First-principles data

## tetragonal MoCo<sub>5</sub>Si<sub>4</sub> (P4/mmm), lattice fixed to that of MoRu<sub>5</sub>Si<sub>4</sub>
PBEsol results
electronic DOS in a window of about ±0.2 eV centered on the Fermi energy: 0.552 states/eV per atom
spin polarization near the Fermi level: 9.47 %
maximum atom-resolved spin moment: 0.821 μB

## monoclinic As<sub>4</sub>SSe<sub>5</sub> (C2/m)
r²SCAN results
electronic DOS in a window of about ±0.2 eV centered on the Fermi energy: 0.118 states/eV per atom

## tetragonal WSbBi (I4/mmm)
SCAN results
electronic DOS in a window of about ±0.2 eV centered on the Fermi energy: 0.424 states/eV per atom

## rhombohedral Rh<sub>4</sub>Ni (R-3m)
HSEsol results
electronic DOS in a window of about ±0.2 eV centered on the Fermi energy: 0.735 states/eV per atom
spin polarization near the Fermi level: 1.21 %
maximum atom-resolved spin moment: 1.225 μB

## tetragonal BaZnPb<sub>2</sub> (I4/mmm), ε = +1.5% along [110], all other strain components zero
r²SCAN results
electronic DOS in a window of about ±0.2 eV centered on the Fermi energy: 0.478 states/eV per atom
total energy per atom referenced to zero strain: 0.876 meV per atom
longitudinal stress in uniaxial tension (+) or compression (−): 0.857 GPa

## hexagonal TaNi<sub>3</sub> (P6<sub>3</sub>/mmc)
WC results
electronic DOS in a window of about ±0.2 eV centered on the Fermi energy: 0.511 states/eV per atom

## trigonal In<sub>3</sub>GaN<sub>3</sub>Sb (P3m1), +1% uniaxial deformation along [0001]
HSE06 results
electronic DOS in a window of about ±0.2 eV centered on the Fermi energy: 0.139 states/eV per atom

## tetragonal WC (P4/nmm), +2.25% isotropic strain within the (100) plane
HSE06 results
electronic DOS in a window of about ±0.2 eV centered on the Fermi energy: 0.369 states/eV per atom
average band velocity magnitude at E<sub>F</sub>: 9.143 10⁵ m/s

## orthorhombic Ta<sub>3</sub>W<sub>2</sub>Nb<sub>3</sub> (Imm2), at 4 GPa
SCAN results
electronic DOS in a window of about ±0.2 eV centered on the Fermi energy: 1.022 states/eV per atom

## tetragonal NbCo<sub>2</sub>Cu (I4/mmm), lattice fixed to that of MoCo<sub>2</sub>Cu
HSE12s results
electronic DOS in a window of about ±0.2 eV centered on the Fermi energy: 0.385 states/eV per atom
spin polarization near the Fermi level: 3.02 %
maximum atom-resolved spin moment: 1.909 μB

## cubic Nb<sub>3</sub>Au (Pm-3n)
PBEsol+SOC results
electronic DOS in a window of about ±0.2 eV centered on the Fermi energy: 1.462 states/eV per atom

## LaMnPdSb2 (P4/nmm)
HSE06 results
electronic DOS in a window of about ±0.2 eV centered on the Fermi energy: 0.230 states/eV per atom
spin polarization near the Fermi level: 52.38 %
maximum atom-resolved spin moment: 4.064 μB

## V3NiS6 (R-3)
r²SCAN results
electronic DOS in a window of about ±0.2 eV centered on the Fermi energy: 0.843 states/eV per atom
spin polarization near the Fermi level: 66.94 %
maximum atom-resolved spin moment: 1.821 μB

## monoclinic TaSi<sub>2</sub> (C2/m)
PBEsol results
electronic DOS in a window of about ±0.2 eV centered on the Fermi energy: 0.545 states/eV per atom

## orthorhombic AlNb<sub>3</sub> (Immm), lattice fixed to that of AlW<sub>3</sub>
PBEsol results
electronic DOS in a window of about ±0.2 eV centered on the Fermi energy: 1.000 states/eV per atom
average band velocity magnitude at E<sub>F</sub>: 3.454 10⁵ m/s

## cubic TiCo (Pm-3m), +2% isotropic strain within the (110) plane
PBEsol results
electronic DOS in a window of about ±0.2 eV centered on the Fermi energy: 1.139 states/eV per atom
average band velocity magnitude at E<sub>F</sub>: 3.187 10⁵ m/s
spin polarization near the Fermi level: 12.41 %
maximum atom-resolved spin moment: 0.760 μB
total energy per atom referenced to zero strain: 8.085 meV per atom
average in-plane stress (tensile positive): 4.920 GPa